Relaxed structures from a DFT study of an ordered monolayer of the thiol C6H6S (R-SH → RS* + H*, R = phenyl, H* on a surface anion) on bare monoclinic ZrO2(001)

They can include metastable forms, forms that only their symmetry keeps from distorting, and reference structures, such as a clean host or a free molecule. Many lattices were held, and may come from another functional. Learned potentials proposed many of the starting structures, and made any amorphous part.

A slab (6 C, 6 H, 16 O, 1 S and 8 Zr atoms), relaxed in rev-vdW-DF2 with the first 6 atoms held:
37
Lattice="5.1277 0 0 0 5.2321 0 0 0 36" pbc="T T F"
O 4.068 3.734 1
O 1.314 1.067 1.239
Zr 2.827 5.001 1.897
Zr 0.121 2.426 2.085
O 1.55 3.726 2.686
O 3.697 1.302 2.989
O 3.976 3.994 3.592
O 0.904 1.609 4.027
Zr 2.522 2.825 4.498
Zr 4.806 0.211 4.845
O 1.29 4.224 5.306
O 3.235 1.299 5.77
O 3.672 3.86 6.196
O 0.438 0.917 6.796
Zr 2.123 4.978 7.149
Zr 4.399 2.413 7.54
O 0.953 3.511 7.928
O 2.826 1.295 8.429
O 3.282 3.962 8.851
O 5.083 1.814 9.591
Zr 1.754 2.755 9.874
Zr 3.905 0.227 10.124
O 0.671 4.478 10.531
H 1.285 5.173 10.932
O 2.386 1.188 10.977
S 3.345 3.737 12.008
H 0.924 2.691 13.205
C 2.305 4.355 13.305
H 3.527 0.874 13.668
C 1.199 3.607 13.732
C 2.669 0.285 14.002
C 0.465 4.018 14.846
C 1.94 0.679 15.124
H 4.724 3.435 15.162
C 0.836 5.167 15.548
H 2.231 1.584 15.663
H 0.261 0.253 16.421

A slab (6 C, 6 H, 16 O, 1 S and 8 Zr atoms), relaxed in rev-vdW-DF2 with the first 6 atoms held:
37
Lattice="5.1277 0 0 0 5.2321 0 0 0 36" pbc="T T F"
O 4.068 3.734 1
O 1.314 1.067 1.239
Zr 2.827 5.001 1.897
Zr 0.121 2.426 2.085
O 1.55 3.726 2.686
O 3.697 1.302 2.989
O 3.973 3.989 3.598
O 0.914 1.601 4.011
Zr 2.515 2.83 4.505
Zr 4.814 0.215 4.838
O 1.283 4.222 5.303
O 3.236 1.297 5.786
O 3.657 3.857 6.215
O 0.469 0.964 6.738
Zr 2.126 5.002 7.151
Zr 4.364 2.368 7.545
O 0.902 3.567 7.923
O 2.84 1.251 8.473
O 3.268 3.94 8.891
O 0.082 1.654 9.471
Zr 1.637 2.911 9.826
Zr 4.019 0.158 10.177
O 0.554 4.348 10.589
O 2.76 1.596 11.08
H 3.052 2.124 11.879
S 3.369 4.111 12.366
H 1.24 1.019 12.583
C 1.24 0.393 13.472
C 2.13 4.546 13.565
H 4.791 1.512 14.412
C 0.342 0.659 14.507
C 2.09 3.734 14.714
H 2.778 2.889 14.797
C 0.303 5.081 15.641
C 1.18 3.997 15.736
H 4.714 0.053 16.44
H 1.157 3.342 16.611

A slab (6 C, 6 H, 16 O, 1 S and 8 Zr atoms), relaxed in rev-vdW-DF2 with the first 6 atoms held:
37
Lattice="5.1277 0 0 0 5.2321 0 0 0 36" pbc="T T F"
O 4.068 3.734 1
O 1.314 1.067 1.239
Zr 2.827 5.001 1.897
Zr 0.121 2.426 2.085
O 1.55 3.726 2.686
O 3.697 1.302 2.989
O 3.974 3.989 3.596
O 0.914 1.599 4.012
Zr 2.519 2.826 4.503
Zr 4.815 0.211 4.839
O 1.285 4.216 5.306
O 3.241 1.296 5.78
O 3.663 3.857 6.212
O 0.47 0.954 6.747
Zr 2.128 4.993 7.152
Zr 4.375 2.372 7.542
O 0.912 3.56 7.933
O 2.85 1.245 8.463
O 3.274 3.922 8.881
O 0.05 1.687 9.491
Zr 1.655 2.898 9.858
Zr 4.032 0.143 10.133
O 0.552 4.331 10.574
O 2.568 1.376 11.051
H 2.492 1.421 12.029
S 3.293 3.948 12.214
C 2.331 4.775 13.443
H 0.76 3.288 13.469
H 3.756 1.159 13.715
C 1.158 4.186 13.943
C 2.819 0.712 14.06
C 0.514 4.731 15.053
C 2.156 1.264 15.159
H 4.737 4.25 15.435
H 2.551 2.171 15.624
C 1.008 0.654 15.667
H 0.494 1.08 16.532

A slab (6 C, 6 H, 16 O, 1 S and 8 Zr atoms), relaxed in rev-vdW-DF2 with the first 6 atoms held:
37
Lattice="5.1277 0 0 0 5.2321 0 0 0 36" pbc="T T F"
O 4.068 3.734 1
O 1.314 1.067 1.239
Zr 2.827 5.001 1.897
Zr 0.121 2.426 2.085
O 1.55 3.726 2.686
O 3.697 1.302 2.989
O 3.972 3.989 3.598
O 0.916 1.597 4.009
Zr 2.516 2.828 4.505
Zr 4.814 0.213 4.839
O 1.278 4.211 5.312
O 3.241 1.298 5.78
O 3.658 3.86 6.216
O 0.476 0.966 6.739
Zr 2.125 4.996 7.155
Zr 4.373 2.37 7.543
O 0.897 3.579 7.952
O 2.851 1.244 8.464
O 3.267 3.918 8.888
O 0.058 1.681 9.477
Zr 1.648 2.901 9.868
Zr 4.047 0.124 10.137
O 0.577 4.362 10.605
O 2.595 1.418 11.045
H 4.93 1.858 11.929
H 2.537 1.423 12.022
S 3.075 4.187 12.291
C 5.036 2.257 12.939
C 4.287 3.383 13.307
H 1.316 0.731 13.544
C 0.788 1.646 13.836
C 4.467 3.904 14.601
H 3.896 4.787 14.902
C 0.972 2.185 15.109
C 0.25 3.322 15.482
H 1.675 1.72 15.805
H 0.393 3.763 16.472

A slab (12 C, 12 H, 48 O, 2 S and 24 Zr atoms), relaxed in rev-vdW-DF2 with the first 18 atoms held:
98
Lattice="-10.2553 5.2321 0 -5.1277 -5.2321 0 0 0 36" pbc="T T F"
O -11.315 -1.499 1
O -6.187 -1.498 1
O -11.315 3.734 1
O -14.069 1.067 1.239
O -8.942 1.067 1.239
O -3.814 1.067 1.239
Zr -12.556 -0.231 1.897
Zr -7.429 -0.231 1.897
Zr -2.301 -0.231 1.897
Zr -5.007 -2.806 2.085
Zr -10.134 2.426 2.085
Zr -5.007 2.426 2.085
O -8.705 -1.506 2.686
O -3.577 -1.506 2.686
O -8.705 3.726 2.686
O -6.558 -3.93 2.989
O -11.686 1.302 2.989
O -6.558 1.302 2.989
O -11.402 -1.255 3.591
O -6.291 -1.241 3.623
O -11.417 3.993 3.597
O -4.216 -3.629 4
O -9.32 1.578 3.993
O -4.206 1.585 4.002
Zr -7.743 -2.413 4.524
Zr -2.627 -2.393 4.497
Zr -7.731 2.82 4.5
Zr -5.456 -5.001 4.831
Zr -10.551 0.201 4.825
Zr -5.438 0.218 4.854
O -3.875 -1.038 5.345
O -8.973 4.229 5.276
O -8.992 -1.065 5.365
O -7.012 -3.926 5.776
O -12.131 1.298 5.751
O -7.007 1.296 5.789
O -11.717 -1.376 6.203
O -1.489 -1.356 6.201
O -6.604 -1.361 6.282
O -4.646 -4.242 6.729
O -9.763 0.976 6.691
O -4.615 1.016 6.737
Zr -13.27 -0.246 7.112
Zr -8.131 -0.226 7.187
Zr -3.01 -0.239 7.195
Zr -11.038 2.367 7.459
Zr -5.844 -2.845 7.597
Zr -5.85 2.395 7.562
O -9.377 3.543 7.844
O -4.231 -1.613 8.037
O -9.417 -1.54 8.09
O -12.555 1.269 8.4
O -7.322 -4.033 8.472
O -7.369 1.262 8.47
O -12.17 -1.297 8.841
O -1.816 -1.361 8.913
O -7.034 -1.289 8.999
O -10.154 1.565 9.352
O -5.011 -3.568 9.511
O -4.991 1.635 9.47
Zr -8.621 2.823 9.706
Zr -3.37 -2.44 9.97
Zr -8.707 -2.225 10.011
Zr -1.044 0.128 10.125
Zr -11.442 0.23 10.065
Zr -6.113 0.108 10.208
O -9.588 4.307 10.496
O -4.542 -0.95 10.7
O -10.047 -1.015 10.821
O -7.626 -3.77 11.051
O -12.736 1.309 11.055
O -7.413 1.74 11.095
H -7.562 -3.772 12.032
H -7.615 1.701 12.056
S -1.855 -1.099 12.281
S -7.416 -0.903 12.273
H -4.562 -1.381 12.976
H -14.551 -0.303 13.029
C -10.767 3.23 13.02
H -11.869 1.383 13.205
C -6.584 -2.066 13.328
C -9.557 3.884 13.313
C -10.925 1.889 13.412
C -5.197 -2.071 13.532
H -8.477 -2.925 13.948
C -9.88 1.209 14.043
C -8.524 3.203 13.961
C -7.388 -2.953 14.069
H -7.594 3.733 14.189
H -10.007 0.158 14.314
C -8.674 1.858 14.32
C -4.63 -2.953 14.453
H -3.547 -2.936 14.602
H -7.865 1.323 14.821
C -6.809 -3.843 14.977
C -5.429 -3.845 15.175
H -2.319 0.695 15.53
H -4.976 -4.539 15.885

A slab (12 C, 12 H, 48 O, 2 S and 24 Zr atoms), relaxed in rev-vdW-DF2 with the first 18 atoms held:
98
Lattice="-10.2553 5.2321 0 -5.1277 -5.2321 0 0 0 36" pbc="T T F"
O -11.315 -1.499 1
O -6.187 -1.498 1
O -11.315 3.734 1
O -14.069 1.067 1.239
O -8.942 1.067 1.239
O -3.814 1.067 1.239
Zr -12.556 -0.231 1.897
Zr -7.429 -0.231 1.897
Zr -2.301 -0.231 1.897
Zr -5.007 -2.806 2.085
Zr -10.134 2.426 2.085
Zr -5.007 2.426 2.085
O -8.705 -1.506 2.686
O -3.577 -1.506 2.686
O -8.705 3.726 2.686
O -6.558 -3.93 2.989
O -11.686 1.302 2.989
O -6.558 1.302 2.989
O -6.287 -1.251 3.599
O -11.411 -1.237 3.592
O -11.414 3.983 3.614
O -4.196 -3.661 3.996
O -9.336 1.586 4.002
O -4.198 1.585 3.983
Zr -7.749 -2.403 4.5
Zr -2.61 -2.421 4.513
Zr -7.737 2.824 4.501
Zr -5.434 -5.021 4.841
Zr -10.583 0.225 4.847
Zr -5.434 0.219 4.814
O -3.867 -1.054 5.324
O -9 -1.032 5.343
O -9.007 4.167 5.362
O -6.996 1.291 5.743
O -7.005 -3.936 5.755
O -12.15 1.292 5.792
O -11.726 -1.363 6.177
O -6.613 -1.372 6.221
O -1.482 -1.374 6.254
O -4.643 -4.236 6.731
O -9.761 1.041 6.744
O -4.611 0.999 6.671
Zr -8.122 -0.207 7.146
Zr -13.263 -0.257 7.165
Zr -3.032 -0.26 7.151
Zr -5.916 -2.866 7.508
Zr -5.791 2.424 7.517
Zr -10.98 2.422 7.612
O -4.3 -1.647 7.975
O -9.373 -1.522 8.024
O -9.424 3.685 8.094
O -7.444 -3.948 8.379
O -7.381 1.316 8.382
O -12.552 1.267 8.496
O -12.06 -1.308 8.764
O -7.001 -1.255 8.969
O -1.93 -1.274 8.956
O -4.979 1.662 9.379
O -5.09 -3.685 9.521
O -10.166 1.657 9.549
Zr -3.53 -2.408 9.818
Zr -8.369 2.624 9.783
Zr -8.686 -2.191 9.994
Zr -11.509 0.17 10.157
Zr -6.097 0.159 10.208
Zr -1.459 0.384 10.175
O -4.382 -0.915 10.696
O -10.054 -0.967 10.779
O -13.298 -0.829 10.94
O -7.828 -3.707 11.027
O -7.291 1.564 10.996
O -12.525 1.776 11.228
H -13.812 -0.6 11.747
H -11.955 2.425 11.739
S -7.185 -1.148 12.231
S -10.966 4.273 12.272
H -9.895 -1.217 13.261
C -8.089 -0.028 13.274
H -3.223 -1.967 13.362
C -1.852 -0.291 13.482
C -9.414 -0.314 13.64
H -6.423 1.323 13.558
H -5.828 -3.717 13.793
C -3.018 -0.994 13.813
C -7.464 1.109 13.811
C -6.728 -4.274 14.063
C -10.118 0.561 14.472
C -8.171 1.971 14.65
C -3.937 -0.434 14.7
H -11.154 0.331 14.74
C -7.653 -3.722 14.949
H -4.856 -0.978 14.934
C -9.506 1.713 14.971
H -7.671 2.856 15.053
C -3.698 0.821 15.265
H -7.464 -2.734 15.376
H -10.062 2.398 15.614
H -4.427 1.262 15.95

A slab (12 C, 12 H, 48 O, 2 S and 24 Zr atoms), relaxed in rev-vdW-DF2 with the first 18 atoms held:
98
Lattice="-10.2553 5.2321 0 -5.1277 -5.2321 0 0 0 36" pbc="T T F"
O -11.315 -1.499 1
O -6.187 -1.498 1
O -11.315 3.734 1
O -14.069 1.067 1.239
O -8.942 1.067 1.239
O -3.814 1.067 1.239
Zr -12.556 -0.231 1.897
Zr -7.429 -0.231 1.897
Zr -2.301 -0.231 1.897
Zr -5.007 -2.806 2.085
Zr -10.134 2.426 2.085
Zr -5.007 2.426 2.085
O -8.705 -1.506 2.686
O -3.577 -1.506 2.686
O -8.705 3.726 2.686
O -6.558 -3.93 2.989
O -11.686 1.302 2.989
O -6.558 1.302 2.989
O -11.418 -1.247 3.618
O -6.29 -1.241 3.602
O -11.406 3.981 3.596
O -4.194 -3.655 3.995
O -9.326 1.574 3.988
O -4.206 1.59 3.99
Zr -7.755 -2.398 4.5
Zr -2.608 -2.409 4.505
Zr -7.742 2.813 4.517
Zr -5.433 -5.023 4.829
Zr -10.567 0.218 4.84
Zr -5.454 0.233 4.831
O -3.863 -1.022 5.309
O -9.018 -1.063 5.366
O -9.001 4.162 5.365
O -6.995 -3.923 5.75
O -12.124 1.297 5.771
O -7.009 1.3 5.763
O -1.47 -1.363 6.207
O -6.622 -1.345 6.211
O -11.73 -1.367 6.271
O -4.629 -4.234 6.706
O -9.728 1.025 6.7
O -4.629 1.022 6.717
Zr -3.018 -0.237 7.13
Zr -13.272 -0.252 7.177
Zr -8.155 -0.249 7.193
Zr -5.876 -2.823 7.474
Zr -10.95 2.402 7.543
Zr -5.83 2.404 7.593
O -4.269 -1.622 7.925
O -9.362 -1.612 8.096
O -9.447 3.72 8.095
O -7.403 -3.927 8.398
O -7.344 1.235 8.43
O -12.524 1.283 8.428
O -1.912 -1.295 8.839
O -6.961 -1.338 8.929
O -12.172 -1.265 8.979
O -5.026 -3.618 9.419
O -10.086 1.579 9.396
O -5.01 1.621 9.521
Zr -3.432 -2.46 9.777
Zr -8.418 -2.577 9.918
Zr -8.602 2.897 10.026
Zr -1.045 0.114 10.06
Zr -6.367 0.249 10.169
Zr -11.431 0.293 10.17
O -9.725 -1.01 10.728
O -4.416 -0.858 10.702
O -10.011 4.086 10.834
H -3.765 -0.14 11
O -2.561 0.989 10.991
O -7.635 1.44 11.035
O -12.511 1.779 10.987
H -9.54 -0.883 11.689
S -6.936 -1.532 12.063
S -12.356 -1.052 12.238
C -8.197 -1.167 13.269
C -13.46 -0.099 13.259
H -7.898 0.978 13.295
H -9.838 3.581 13.319
H -8.7 -3.262 13.477
H -12.138 1.599 13.453
C -8.45 0.139 13.723
C -13.097 1.167 13.741
C -9.555 4.576 13.667
C -8.915 -2.246 13.821
C -0.166 0.066 14.491
C -3.711 -3.349 14.566
C -9.419 0.353 14.707
C -9.886 -2.014 14.794
H -1.121 -0.377 14.785
C -4.947 -3.887 14.932
H -3.42 -2.357 14.921
H -9.608 1.372 15.057
C -10.142 -0.715 15.241
H -5.325 2.377 15.2
H -5.632 -3.318 15.563
H -10.91 -0.536 15.996

A slab (12 C, 12 H, 48 O, 2 S and 24 Zr atoms), relaxed in rev-vdW-DF2 with the first 18 atoms held:
98
Lattice="-10.2553 5.2321 0 -5.1277 -5.2321 0 0 0 36" pbc="T T F"
O -11.315 -1.499 1
O -6.187 -1.498 1
O -11.315 3.734 1
O -14.069 1.067 1.239
O -8.942 1.067 1.239
O -3.814 1.067 1.239
Zr -12.556 -0.231 1.897
Zr -7.429 -0.231 1.897
Zr -2.301 -0.231 1.897
Zr -5.007 -2.806 2.085
Zr -10.134 2.426 2.085
Zr -5.007 2.426 2.085
O -8.705 -1.506 2.686
O -3.577 -1.506 2.686
O -8.705 3.726 2.686
O -6.558 -3.93 2.989
O -11.686 1.302 2.989
O -6.558 1.302 2.989
O -6.285 -1.253 3.611
O -11.41 -1.24 3.582
O -11.409 3.988 3.595
O -4.204 -3.662 4.006
O -9.329 1.585 3.984
O -4.202 1.586 4.006
Zr -7.739 -2.411 4.52
Zr -2.601 -2.429 4.496
Zr -7.733 2.818 4.485
Zr -10.569 0.222 4.831
Zr -5.42 0.2 4.833
Zr -5.449 -5.025 4.853
O -3.863 -1.073 5.333
O -8.985 -1.026 5.331
O -9.007 4.16 5.36
O -6.987 1.286 5.733
O -7.023 -3.953 5.788
O -12.152 1.275 5.769
O -11.718 -1.373 6.156
O -1.465 -1.389 6.189
O -6.622 -1.392 6.257
O -9.749 1.039 6.697
O -4.643 0.951 6.736
O -4.666 -4.266 6.767
Zr -13.251 -0.25 7.138
Zr -8.113 -0.183 7.14
Zr -3.024 -0.319 7.165
Zr -5.815 2.426 7.485
Zr -5.929 -2.889 7.586
Zr -10.97 2.437 7.577
O -4.33 -1.672 7.987
O -9.354 -1.543 7.983
O -9.377 3.671 8.116
O -7.435 1.4 8.329
O -7.536 -3.961 8.449
O -12.543 1.277 8.433
O -12.056 -1.281 8.754
O -1.886 -1.319 8.801
O -6.942 -1.232 9.042
O -10.15 1.631 9.456
O -5.076 1.727 9.463
O -5.182 -3.65 9.586
Zr -8.392 2.635 9.726
Zr -3.388 -2.6 9.794
Zr -8.706 -2.152 9.942
Zr -5.745 0.006 10.235
Zr -11.454 0.154 10.174
Zr -1.659 0.385 10.226
O -3.824 -0.73 10.523
O -9.84 -0.846 10.849
O -7.518 1.043 10.884
O -12.7 1.44 11.072
O -7.726 -3.399 11.151
O -12.712 -1.342 11.228
S -10.674 3.793 11.514
H -7.752 0.995 11.843
H -13.305 -1.031 11.937
H -14.151 0.801 12.637
S -5.629 -0.548 12.71
C -0.601 -0.344 12.919
C -4.783 -4.591 13.256
H -7.859 -2.274 13.388
H -2.514 -1.232 13.416
C -7.194 -0.219 13.488
C -8.114 -1.26 13.703
C -1.769 -0.482 13.694
H -6.821 1.901 13.734
C -7.542 1.091 13.881
C -9.355 -0.99 14.277
C -5.002 -3.773 14.367
H -10.063 -1.81 14.427
C -8.799 1.354 14.435
H -4.27 -3.001 14.614
C -9.71 0.315 14.633
H -9.064 2.378 14.715
C -1.982 0.353 14.788
C -6.159 -3.913 15.134
H -10.693 0.522 15.063
H -2.904 0.254 15.365
H -6.333 -3.255 15.988
